DFT results

bare CoSi2(111), ending in a Si-Co-Si trilayer, O atom (bonded to S, and to Si of the surface; one of 2 alike) of intact adsorbed SO2, coverage 0.91 per nm²
functional: RPBE ΔSCF on r2SCAN+rVV10 geometries
remark: its lab check passed, but had no case like this
core-level O 1s binding energy (from the Fermi level, calibrated to one measured line): 531.18 eV

electron-impact fragmentation of AlFI₂ gas into the cation AlI₂⁺ and the atomic anion F⁻
functional: ωB97M-V//ωB97X-D3(BJ)
remark: not checked against measurements
thermochemical threshold energy at 0 K: 10.27 eV

pristine Ru(0001), Al atom (in CH3Al; bonded to C, and to 3 Ru of the surface) of reacted AlMe2Cl (split into CH3Al (on Ru), CH3 (on Ru) and Cl (on Ru)), coverage 0.99 per nm²
functional: PBEsol ΔSCF on r2SCAN+rVV10 geometries
remark: not checked against measurements; other products may be lower
core-level Al 2p3/2 binding-energy shift (relative to Al bonded to 2 C and Cl in gaseous AlMe2Cl, after adding the adsorbate-free surface's work function): -2.91 eV

monoclinic HfO2 (P21/c), Mo on Hf's site, charge -2, spin 1, about C1 symmetry, nucleus: O with 3 Hf at 2.11 to 2.19 Å and 1 Mo at 2.36 Å, 2.36 Å from the atom with the most spin
functional: DFT-HSE06
remark: this charge is never the stable one
net p spin on the atom (in its PAW sphere): 0.008 electrons